Calculated properties

We ran WC on the (101̄1) surface plane of Mo₂N (dimolybdenum nitride) [R3̄m, no. 166] (4.9 Å film) (remark: doubtful: it includes the strain energy of another functional's geometry) and found that its surface energy γ is 2.5 J/m2.

When W₄Mo₃N₇ [P6̄m2, no. 187] is calculated with MACE-MPA-0 (machine-learned potential), the formation energy is -0.3 eV atom⁻¹.

We ran HSE06@PBE on InAl₄BN₆ [Cm, no. 8] and found that its calculated band gap is 3.8 eV.

When a (110)-oriented slab of NiZn (about 8 Å thick, with Mn for the outermost Zn) is calculated with DFT-PBE, the magnetic moment is 1.1 Bohr magnetons per atom.

We ran DFT-r2SCAN on BSbO₄(110) surface [I4₁/amd, no. 141] (4.4 Å film) and found that its EA is 6.3 eV.

We ran DFT-PBE on a neutral C vacancy in 3C-SiC [F-43m] (54-atom cell) (remark: doubtful: the moment doesn't fit the electron count, so bands are partly filled on this k-mesh) and found that its calculated maximum gap around the Fermi energy is 1.296 eV and its calculated energy gap between occupied and unoccupied states is 0.000 eV. As measured, undoped SiC (3C, F-43m) has a band gap of 2.36 eV (300 K).

When a (0001)-oriented slab of CrSn₂ (about 7 Å thick, with Mo for the outermost Cr) is calculated with DFT-PBE (remark: doubtful), the spin polarization around the Fermi energy is -17.51 %.

When CdHg₂STe₂(112̄0) surface [P3m1, no. 156] (9.1 Å film) is calculated with PET-MAD-S 1.6 (machine-learned potential), the surface energy γ is 0.2 J/m2.

We ran DFT-PBEsol on a neutral Rh-on-As antisite in Rh2As [Fm-3m] (24-atom cell, As-rich) and found that its energy of formation is 4.7 eV.

We ran DFT-PBE on an ultrathin sheet of ordered BiSbSe₀.₅S₀.₅Te₂ (remark: doubtful: it includes the strain energy of another functional's geometry) and found that its E_mix (reference: BiSbSeTe₂ and BiSbSTe₂ sheets of the same type) is -0.370 meV per atom.

When an ultrathin sheet of Sb₆SSe₄Te₄ is calculated with PBEsol+D3(BJ) (remark: doubtful), the EA is 4.4 eV.

We ran DFT-PBE on Sn on the Ga site (Sn(Ga)) in ordered In₀.₅Ga₀.₅AlO₃ [R3, no. 146] (1 in 4) and found that its calculated maximum gap around the Fermi energy is 2.396 eV and its calculated energy gap between occupied and unoccupied states is 0.000 eV.

We ran B3LYP on the neutral Sr self-interstitial (Srᵢ) in SrMg₂N₂ [P3̄m1, no. 164] (30-atom cell) (remark: doubtful) and found that its total magnetic moment per cell is 0.000 Bohr magnetons.

When CdSnSb₂(112̄0) surface [R3m, no. 160] (6.9 Å film) is calculated with DFT-PBEsol, the DOS near E_F (about ±0.2 eV) is 0.552 states/eV per atom.

When TiSi (titanium monosilicide) [Cmmm, no. 65] is calculated with DFT-PBE, the DOS near E_F (about ±0.2 eV) is 0.571 states/eV per atom and the Fermi-surface average of v_F is 4.663 10⁵ m/s.

We ran PET-OMat-S (machine-learned potential) on wurtzite zinc(II) sulfide(101̄0) surface [P6₃mc, no. 186] (10.0 Å film) and found that its surface energy γ is 0.4 J/m2.

When RhPt(101) surface [P4/mmm, no. 123] (20.3 Å film) is calculated with DFT (LDA) (remark: doubtful: it includes the strain energy of another functional's geometry), the surface energy γ is 2.3 J/m2.

We ran DFT-PBE on ordered Sc₀.₂₅In₀.₅Al₀.₂₅N(010) surface [Cm, no. 8] (3.4 Å film) and found that its EA is 3.0 eV.

We ran PBE+D3(BJ) on ordered W₀.₇₅Mo₀.₂₅S₁.₅Se₀.₅ [Cm, no. 8] and found that its calculated E_g (direct) is 1.525 eV.

When the (10-10) surface of MoAl5 [P6322] (12.7 Å film) is calculated with DFT (LDA), the DOS near E_F (about ±0.2 eV) is 0.340 states/eV per atom.

We ran SevenNet-0+D3(BJ) (machine-learned potential) on a neutral Te-on-Se antisite (Te(Se)) (site 1 of 3) in Hg₂Mg₄Se₃Te₃ [P3m1, no. 156] (48-atom cell, from the pure elements) and found that its energy of formation is 0.4 eV.

We ran DFT-PBE on a neutral Ga-on-P antisite in Ga2PSb [P3m1] (36-atom cell) and found that its mean radial displacement of the defect's first coordination shell (positive outward) is -0.007 Å and its maximum change in position of a host atom is 0.045 Å.

We ran DFT-PBEsol on ordered Mg₀.₈Zn₀.₂O [Immm, no. 71] (remark: without LO-TO splitting) and found that its top zone-centre optical mode is 605 cm⁻¹.

We ran DFT-PBEsol on KRb2Au3Sb2 [R-3m] and found that its hole effective mass m_h* harmonically averaged over directions is 0.458 m₀, its Voigt–Reuss–Hill shear modulus is 7.32 GPa, its VRH Young's modulus is 19.60 GPa, its C11 is 32.04 GPa, its C12 is 10.82 GPa and its C13 is 13.74 GPa.